Formula; Symmetry; System; experiment; Functional; Remark; Result
InSb4Se7; P-3m1; -; -; r2SCAN+rVV10; -; "density 5.964 g/cm^3; average nearest-neighbor distance 2.833 Å; unit cell dimension a 4.052 Å; cell parameter along the c axis 22.61 Å; mean first-shell distance at the Se site 2.896 Å"
orthorhombic HfCr2N; Amm2; -; -; r2SCAN; doubtful; "density 8.611 g/cm^3; average nearest-neighbor distance 2.050 Å"
orthorhombic Hg3ZnSe3Te; Pmm2; -; -; PBEsol; -; "density 7.473 g/cm^3; average nearest-neighbor distance 2.615 Å; unit cell dimension a 4.303 Å; unit-cell parameter b 4.338 Å; cell parameter along the c axis 12.28 Å; mean distance between the mercury site and the 4 closest atoms 2.683 Å"
cubic NiPtPdCu; F-43m; -; -; PBEsol; -; "density 13.62 g/cm^3; average nearest-neighbor distance 2.560 Å; unit cell dimension a 5.912 Å; mean distance between the nickel site and the 8 closest atoms 2.560 Å"
CrNiSn; F-43m; -; -; PBEsol; not the ground state; "density 7.941 g/cm^3; average nearest-neighbor distance 2.498 Å; unit cell dimension a 5.768 Å; mean distance between the chromium site and the 4 closest atoms 2.498 Å"
NaLuRhSb; P-43m; -; -; r2SCAN; -; "density 8.464 g/cm^3; average nearest-neighbor distance 2.851 Å; unit cell dimension a 6.922 Å"
orthorhombic MnNi5; Imm2; -; -; PBEsol; not the ground state; "density 9.105 g/cm^3; average nearest-neighbor distance 2.449 Å; unit cell dimension a 7.385 Å; unit-cell parameter b 8.079 Å; cell parameter along the c axis 4.260 Å; mean distance between the nickel site and the 12 closest atoms 2.464 Å"
monoclinic Mg5ZrTa3; C2/m; C2/m order with 50% unlike pairs; -; r2SCAN; -; "density 6.786 g/cm^3; average nearest-neighbor distance 2.854 Å; unit cell dimension a 10.82 Å; unit-cell parameter b 10.18 Å; cell parameter along the c axis 7.115 Å; cell angle beta (conventional cell) 109.2 deg"
CaSO3; P21/c; -; -; PBEsol; -; "density 3.080 g/cm^3; average nearest-neighbor distance 1.699 Å; unit cell dimension a 6.191 Å; unit-cell parameter b 6.650 Å; cell parameter along the c axis 7.910 Å; cell angle beta (conventional cell) 127.3 deg"
hexagonal VZn3; P6_3/mmc; -; -; r2SCAN; -; "density 7.284 g/cm^3; average nearest-neighbor distance 2.693 Å; unit cell dimension a 5.456 Å; cell parameter along the c axis 4.369 Å; mean distance between the zinc site and the 12 closest atoms 2.711 Å"
monoclinic Ta7W; C2/m; -; -; r2SCAN; -; "density 16.92 g/cm^3; average nearest-neighbor distance 2.802 Å; unit cell dimension a 9.876 Å; unit-cell parameter b 4.642 Å; cell parameter along the c axis 6.595 Å; cell angle beta (conventional cell) 109.7 deg"
orthorhombic NiCu3; Pmm2; -; -; r2SCAN; -; "density 9.255 g/cm^3; average nearest-neighbor distance 2.487 Å; unit cell dimension a 2.514 Å; unit-cell parameter b 4.119 Å; cell parameter along the c axis 4.320 Å; mean distance between the nickel site and the 12 closest atoms 2.508 Å"
monoclinic FeAsP; P2/m; -; -; HSE06; -; "density 6.627 g/cm^3; average nearest-neighbor distance 2.282 Å; unit cell dimension a 5.052 Å; unit-cell parameter b 2.764 Å; cell parameter along the c axis 5.806 Å; cell angle beta (conventional cell) 91.26 deg"
tetragonal Sn2Hg2ZnSe5; I-4m2; -; -; r2SCAN; -; "density 5.856 g/cm^3; average nearest-neighbor distance 2.671 Å; unit cell dimension a 4.339 Å; cell parameter along the c axis 33.10 Å; mean distance between the tin site and the 4 closest atoms 2.901 Å"
bcc Ag; -; -; Ag (Fm-3m): density = 10490 kg/m³ (>99% pure); r2SCAN; -; "density 10.24 g/cm^3; average nearest-neighbor distance 2.832 Å; unit cell dimension a 3.270 Å; mean distance between the silver site and the 8 closest atoms 2.832 Å"
orthorhombic BaSr2Li4; Immm; -; -; r2SCAN; -; "density 2.039 g/cm^3; average nearest-neighbor distance 3.355 Å; unit cell dimension a 4.650 Å; unit-cell parameter b 5.241 Å; cell parameter along the c axis 22.75 Å; mean first-shell distance at the Li site 3.098 Å"